First-principles data

compound; space group; case; method; remark; result
4H-SiC; P63mc; interstitial Al, 4H polytype, charge +1, no free-carrier scattering, 1e20 defects/cm³; r²SCAN + T-matrix and Boltzmann transport; "this method missed its lab check on dopants that give free carriers; the defect's scattering is probably a little low"; "lattice thermal conductivity at 300 K (perpendicular to c) 212 W/(m K); lattice thermal conductivity at 300 K (along c) 195 W/(m K)"
ZnEt2 adsorbed on GaAs(100)-(2×2), ending in As-S pairs; -; not dissociated, surface concentration 0.78E14 cm-2; RPBE-D3//r²SCAN+rVV10; "not checked against measurements; at best metastable, as a reacted form is lower in r2SCAN+rVV10"; adsorption energy (negative if bound) -0.82 eV
InGaZnO4; P2/m; nearest-neighbor Sn_In–N_O pair, ordered cation arrangement, In site coordinated by 6 O (mean bond 2.19 Å), O site coordinated by 1 Ga + 3 In (mean bond 2.15 Å), magnetization 1 μB in the +1 charge state and 0 μB in the 0 charge state; DFT-r2SCAN; "the pair isn't bound at some charges; from an extrapolated curve; such values missed their lab check"; "relaxation energy (charge +1, from the geometry of charge 0) 0.70 eV; Huang Rhys factor (charge +1, from the geometry of charge 0) 21"
monoclinic HfO2; -; nearest-neighbor Sn_Hf–C_O pair, 3-coordinate O site, mean O–Hf bond length 2.08 Å, spin-only moments 2 μB (charge 0) and 1 μB (charge -1), charge -1 in a higher-lying local minimum; DFT-r2SCAN; "one charge is never the lowest (negative U); the spin is unsure; the host also self-traps holes; such energies were too low in their lab check"; "vertical emission energy if radiative (hole capture at charge -1) 1.43 eV; vertical photoionization energy (hole release from charge 0) 3.40 eV"
ZnSe; F-43m; Na on Zn's site at the Se core of the 30° Shockley partial, Burgers vector 1/6⟨112⟩, line along ⟨110⟩, glide plane (111), lowest core structure found, one defect per 16.0 Å of line; HSE06 on r²SCAN geometries; not checked against measurements; "most stable charge state (at the core, Fermi level at mid-gap) 1 e; most stable charge state (in the bulk, Fermi level at mid-gap) -1 e"
low-cristobalite SiO2(101) (single-silanol coverage: 4.9 nm⁻²); -; band of the O-H stretch of weakly hydrogen-bonded OH bonded to Si (one mode per cell) at the reacting site before the step O-Ru(C5H5)* + H2O → O-Ru(OH)* + CpH (earlier: RuCp2 binds at O-H and loses Cp as CpH), cell area 1.6 nm²; DFT-PBEsol; "not checked against measurements; rough, from few k-points"; infrared intensity (per cell, summed over both in-plane directions) 600 km/mol
interstitial O at the Σ75 (3 -4 0)/(2 -11 10) 52.2° asymmetric grain boundary in CsCl-type NiAl; -; MLIP stability rank 100/141 (rank 1 most stable), solute coverage 0.81 atoms/nm²; RPBE; "not checked against measurements; counted from an added atom in the bulk, though it's lower there on a host's site; may depend on the cell's size"; segregation energy from an interstitial site in bulk NiAl (negative if bound) -0.20 eV
In-Ga-O in the amorphous phase (In:Ga at. ratio 1:1); -; "Ga atom (with a share of the trapped electrons; neighbours O at 1.90, 1.92 and 1.92 Å; nearest metal Ga at 3.08 Å; 1.56 Å from the defect) at an O vacancy with one H 2.6 Å away (charge -1; as H on metal; the missing O was bonded to 2 In and 1 Ga; the metals nearest to the vacant site are Ga at 1.6 Å, In at 1.9 Å, In at 2.0 Å, Ga at 3.6 Å and In at 3.7 Å)"; r²SCAN ΔSCF; "not checked against measurements; a learned potential made the glass; metals trap two of the electrons, and in HSE06 such forms are almost never as stable as charge +1; without the cell's charged background, about 0.2 eV higher per unit of positive charge"; core-level Ga 2p binding-energy shift (relative to its element's mean in the defect-free film) -0.70 eV
intermediate of the gas-phase ligand exchange MoOF4 + Al(N(CH3)2)3 → MoO(N(CH3)2)F3 + Al(N(CH3)2)2F; -; singlet state, old and new bonds both present; ωB97X-D3(BJ); -; "Al-F distance (bond that the reaction forms) 1.77 Å; Al-F Mayer bond order (bond that the reaction forms) 0.68"
SiHI2 adsorbed on Si-terminated C54-TiSi2(111) precovered with 4.4 CH3CH(CH3)O per nm²; -; 1.36 nm² cell; optB88-vdW//rev-vdW-DF2; "the same calculation in rev-vdW-DF2 missed its lab check on clean surfaces; the surface itself rearranges; the layer rearranges into a higher form than its reference, and a lower one may exist; the layer has a lower arrangement that the search missed; the search may have missed a lower arrangement of the layer"; "formation energy (against HI(g), SiH4(g) and H2(g)) -0.77 eV; change in adsorption energy from the clean surface (positive if weaker) 1.72 eV"
α-Al2O3; R-3c; Ca on Al's site next to F on O's site, in its lowest form at each charge; DFT-r2SCAN; not checked against measurements; "lowest principal value of the elastic dipole (positive if it expands the crystal) (charge 0) 14.8 eV; middle principal value of the elastic dipole (positive if it expands the crystal) (charge 0) 20.9 eV; highest principal value of the elastic dipole (positive if it expands the crystal) (charge 0) 24.8 eV"
4-cation-layer (10-10) free-standing slab of La2O3 in the hexagonal P-3m1 phase; -; Miller indices referred to a 3.9 × 3.9 × 6.1 Å cell, 2×1 surface cell, 2 H2O adsorbed per 48 Å² cell on each surface; r²SCAN+rVV10; "not checked against measurements; sensitive to the arrangement of H"; "change from the bulk in the spacing between cation layers 1 and 2 (counted from the face with the higher vacuum level) -1.7 %; change from the bulk in the spacing between cation layers 2 and 3 (counted from the face with the higher vacuum level) 0.9 %; change from the bulk in the spacing between cation layers 3 and 4 (counted from the face with the higher vacuum level) -1.4 %"
bare (010) surface of NiSi (space group Pnma, b < a and b < c); -; "Cl atom (bonded to Ge, and to Ni of the surface; one of 2 alike) of intact adsorbed GeCl4, adsorbed at an areal density of 0.89/nm²"; r²SCAN on r²SCAN+rVV10 geometries; "the thin slab distorts; the surface is metastable, as it has a lower form; partly dissociated, with a bond stretched by over 18%; at best metastable, as a reacted form is lower"; "Bader charge of Cl (ground state) -0.57 e; Bader charge of Cl (with the core hole, counting its charge) -0.02 e; adsorbate's gain of Bader electrons with the core hole (which overstates the charge transfer) 0.56; range of the initial-state Cl 2p3/2 shifts over the like atoms (highest less lowest) 0.09 eV"
bulk CuO; P21/c; etch reaction CuO(s) + 2 HCl(g) + TMEDA(g) → CuCl2(TMEDA)(g) + H2O(g) (TMEDA = tetramethylethylenediamine); rev-vdW-DF2//r²SCAN+rVV10; "only r2SCAN+rVV10 has a lab check's verdict; r2SCAN+rVV10 distorts this crystal's cell"; overall reaction energy per atom removed -1.36 eV
hydrogen interstitial near the interface between orthorhombic Hf0.5Zr0.5O2(100) and amorphous Al2O3; -; 6.5 Å into the orthorhombic Hf0.5Zr0.5O2 from interface 1, bonded to 1 O at charge +1, bonded to 1 Hf + 1 Zr at charge -1, Fermi level at the VBM of orthorhombic Hf0.5Zr0.5O2, against H2 molecules; DFT-HSE06; "one site in one model; its depth differs with its charge; not checked against measurements"; "formation energy (charge +1) -2.81 eV; formation energy (charge -1) 5.24 eV"
Ru; P63/mmc; interstitial B paired with interstitial H, periodic simulation cell of 96 sites; RPBE on rescaled r²SCAN geometries; not checked against measurements; binding energy (of the most stable configuration found, positive if they attract) 0.021 eV